Calculated properties

With DFT (PBEsol), we obtain for the (100) face of orthorhombic Hg<sub>4</sub>CdSe<sub>3</sub>Te<sub>2</sub> (Imm2) (4.5 Å thick film) a surface energy of 0.2 J/m^2. With MS1, we obtain for a neutral As monovacancy (site 2 of 6) in rhombohedral Al<sub>6</sub>GaPAs<sub>6</sub> (R3m) (pure-element reservoirs, 42-atom supercell) (remark: doubtful: it includes the strain energy of another functional's geometry) a defect formation energy of 4.4 eV. With HISS, we obtain for a 2D sheet of CBiO<sub>3</sub> an electron affinity of 2.5 eV. Calculations on Zr substituting for Sc in tetragonal Ni<sub>4</sub>ScAs<sub>2</sub> (P4<sub>2</sub>/mnm) (on 1 of 4 sublattice sites) with r2SCAN+rVV10 yield an average DOS within approximately ±0.4 eV of the Fermi level of 0.693 states/eV per atom.